First-principles data

aluminium nitride, Zn_Al-Zn_Al, charge -1, spin 1/2, about Cs symmetry, nucleus: N with 3 Al at 1.85 to 1.88 Å and 1 Zn at 2.00 Å, 3.21 Å from the atom with the most spin, mean of 2 alike
functional: PBEsol on HSE06 geometries
isotropic ¹⁴N hyperfine coupling a: 2.81 MHz
axial ¹⁴N hyperfine coupling b (A∥ = a + 2b): 3.37 MHz
quadrupole coupling eQVzz/h of ¹⁴N: 1.01 MHz
net spin on the atom (in its Voronoi cell): 0.067 electrons

gallium(III) nitride, point defect K_Ga, charge 0, spin 1, about Cs symmetry, nucleus: N with 4 Ga at 1.93 to 1.96 Å, 2.83 Å from the atom with the most spin, mean of 2 alike
functional: r2SCAN on HSE06 geometries
remark: in a test radical the isotropic part was over 25% off the all-electron value
isotropic ¹⁴N hyperfine coupling a: 3.08 MHz
axial ¹⁴N hyperfine coupling b (A∥ = a + 2b): 1.45 MHz

BN (F-43m), Mg on B's site next to Mg on B's site, charge 0, spin 1, about C2v symmetry, nucleus: N with 2 B at 1.46 to 1.47 Å and 2 Mg at 1.86 Å, with the most spin
functional: HSE
remark: probably depends on the cell's size
isotropic ¹⁴N hyperfine coupling a: 9.06 MHz
axial ¹⁴N hyperfine coupling b (A∥ = a + 2b): 14.2 MHz
net spin on the atom (in its Voronoi cell): 0.541 electrons
net s spin on the atom (in its PAW sphere): 0.014 electrons
net p spin on the atom (in its PAW sphere): 0.401 electrons

monoclinic zirconium oxide, Ta_Zr-N_O, charge -1, spin 1/2, on the O site with 4 Zr at a mean 2.21 Å, about C1 symmetry, nucleus: N with 1 Ta at 2.11 Å and 3 Zr at 2.12 to 2.19 Å, part of the defect, 2.11 Å from the atom with the most spin
functional: PBEsol on HSE06 geometries
isotropic ¹⁴N hyperfine coupling a: -2.66 MHz
axial ¹⁴N hyperfine coupling b (A∥ = a + 2b): 1.01 MHz
quadrupole coupling eQVzz/h of ¹⁴N: 0.64 MHz
net spin on the atom (in its Voronoi cell): 0.033 electrons